Calculated properties

[r2SCAN+rVV10//rev-vdW-DF2] reaction 2 Al(CH3CH(CH2)CH3)3(g) + Ni(Me-amd)2(g) → Ni(s) + 2 Al(CH3CH(CH2)CH3)2(Me-amd)(g) + 2 CH3C(CH2)CH3(g) + H2(g), Me-amd: N,N'-dimethylacetamidinate (remark: this method missed its lab check, putting depositions too far uphill): ΔE_elec of reaction = -2.54 eV, Gibbs free energy of reaction at 200 °C and 1 bar partial pressure of each gas = -4.07 eV, Gibbs free energy of reaction at 300 °C and 1 bar partial pressure of each gas = -4.34 eV, Gibbs free energy of reaction at 400 °C and 1 bar partial pressure of each gas = -4.62 eV
[optB88-vdW//rev-vdW-DF2] reaction Ru(cod)(CO)3(g) + 19 N2O(g) → Ru(s) + 11 CO2(g) + 6 H2(g) + 19 N2(g), cod: 1,5-cyclooctadiene (remark: this method missed its lab check, putting depositions too far uphill): ΔE_elec of reaction = -45.14 eV, Gibbs free energy of reaction at 200 °C and 1 bar partial pressure of each gas = -57.73 eV, Gibbs free energy of reaction at 300 °C and 1 bar partial pressure of each gas = -59.95 eV, Gibbs free energy of reaction at 400 °C and 1 bar partial pressure of each gas = -62.21 eV
[rev-vdW-DF2] reaction 3 Mo(N(CH3)2)4(g) + SiH3CH3(g) → Mo3Si(s) + 12 CH3NCH2(g) + 7 H2(g) + CH4(g) (remark: this method missed its lab check, putting depositions too far uphill): ΔE_elec of reaction = 7.99 eV, Gibbs free energy of reaction at 200 °C and 1 bar partial pressure of each gas = -4.96 eV, Gibbs free energy of reaction at 300 °C and 1 bar partial pressure of each gas = -7.24 eV, Gibbs free energy of reaction at 400 °C and 1 bar partial pressure of each gas = -9.53 eV
[rev-vdW-DF2] reaction 3 CoSi(s) + Si3H8(g) → 3 CoSi2(s) + 4 H2(g) (remark: not checked against measurements): ΔE_elec of reaction = -1.36 eV, Gibbs free energy of reaction at 200 °C and 1 bar partial pressure of each gas = -2.82 eV, Gibbs free energy of reaction at 300 °C and 1 bar partial pressure of each gas = -3.09 eV, Gibbs free energy of reaction at 400 °C and 1 bar partial pressure of each gas = -3.36 eV
[rev-vdW-DF2] reaction Ni(PF3)4(g) + SiH3CH3(g) → NiSi(s) + 4 PF3(g) + H2(g) + CH4(g) (remark: this method missed its lab check, putting depositions too far uphill): ΔE_elec of reaction = 0.45 eV, Gibbs free energy of reaction at 200 °C and 1 bar partial pressure of each gas = -2.47 eV, Gibbs free energy of reaction at 300 °C and 1 bar partial pressure of each gas = -3.03 eV, Gibbs free energy of reaction at 400 °C and 1 bar partial pressure of each gas = -3.58 eV
[r2SCAN+rVV10//rev-vdW-DF2] MoCl₅(g) + 5/6 B₂H₆(g) = Mo(s) + 5/3 BCl₃(g) + 5/2 H₂(g) (remark: this method missed its lab check, putting depositions too far uphill): ΔE_elec of reaction = -1.45 eV, Gibbs free energy of reaction at 200 °C and 1 bar partial pressure of each gas = -2.98 eV, Gibbs free energy of reaction at 300 °C and 1 bar partial pressure of each gas = -3.24 eV, Gibbs free energy of reaction at 400 °C and 1 bar partial pressure of each gas = -3.49 eV
[optB88-vdW//rev-vdW-DF2] reaction 1/2 [RuF5]2(g) + 9/8 Si2H6(g) → RuSi(s) + 5/4 SiF4(g) + 27/8 H2(g) (remark: this method missed its lab check, putting depositions too far uphill): ΔE_elec of reaction = -11.05 eV, Gibbs free energy of reaction at 200 °C and 1 bar partial pressure of each gas = -12.64 eV, Gibbs free energy of reaction at 300 °C and 1 bar partial pressure of each gas = -12.94 eV, Gibbs free energy of reaction at 400 °C and 1 bar partial pressure of each gas = -13.25 eV
[RPBE//rev-vdW-DF2] reaction Al(CH3CH(CH2)CH3)3(g) + RhH(PF3)4(g) → RhAl(s) + 3 CH3C(CH2)CH3(g) + 4 PF3(g) + 2 H2(g) (remark: this method missed its lab check, putting depositions too far uphill): ΔE_elec of reaction = 0.79 eV, Gibbs free energy of reaction at 200 °C and 1 bar partial pressure of each gas = -4.87 eV, Gibbs free energy of reaction at 300 °C and 1 bar partial pressure of each gas = -5.90 eV, Gibbs free energy of reaction at 400 °C and 1 bar partial pressure of each gas = -6.92 eV
[RPBE//rev-vdW-DF2] net deposition reaction Ni(PF₃)₄ (g) + 2 SiH₃Cl (g) -> NiSi₂ (s) + 4 PF₃ (g) + 2 H₂ (g) + 2 HCl (g) (remark: this method missed its lab check, putting depositions too far uphill): ΔE_elec of reaction = 1.86 eV, Gibbs free energy of reaction at 200 °C and 1 bar partial pressure of each gas = -1.71 eV, Gibbs free energy of reaction at 300 °C and 1 bar partial pressure of each gas = -2.38 eV, Gibbs free energy of reaction at 400 °C and 1 bar partial pressure of each gas = -3.04 eV
[optB88-vdW//rev-vdW-DF2] the reaction WO2Cl2(g) + 5 SiH3N(CH3)2(g) → WSi2(s) + 5 CH3NCH2(g) + SiCl2(g) + 2 SiO(g) + 10 H2(g) (remark: this method missed its lab check, putting depositions too far uphill): ΔE_elec of reaction = 9.78 eV, Gibbs free energy of reaction at 200 °C and 1 bar partial pressure of each gas = 1.28 eV, Gibbs free energy of reaction at 300 °C and 1 bar partial pressure of each gas = -0.23 eV, Gibbs free energy of reaction at 400 °C and 1 bar partial pressure of each gas = -1.74 eV
[rev-vdW-DF2] the reaction Ir(MeCp)(chd)(g) + 9/4 (CH3)3CNH2(g) → Ir(s) + 75/8 C2H4(g) + 9/4 HCN(g), chd: 1,3-cyclohexadiene (remark: this method missed its lab check, putting depositions too far uphill): ΔE_elec of reaction = 9.87 eV, Gibbs free energy of reaction at 200 °C and 1 bar partial pressure of each gas = 2.27 eV, Gibbs free energy of reaction at 300 °C and 1 bar partial pressure of each gas = 0.87 eV, Gibbs free energy of reaction at 400 °C and 1 bar partial pressure of each gas = -0.52 eV
[optB88-vdW//rev-vdW-DF2] the reaction Mo((CH3)3CN)2(N(CH3)2)2(g) + 2 SiH4(g) → MoSi2(s) + 2 CH3C(CH2)CH3(g) + 2 CH3NCH2(g) + 3 H2(g) + 2 NH3(g) (remark: this method missed its lab check, putting depositions too far uphill): ΔE_elec of reaction = 1.13 eV, Gibbs free energy of reaction at 200 °C and 1 bar partial pressure of each gas = -3.15 eV, Gibbs free energy of reaction at 300 °C and 1 bar partial pressure of each gas = -3.99 eV, Gibbs free energy of reaction at 400 °C and 1 bar partial pressure of each gas = -4.83 eV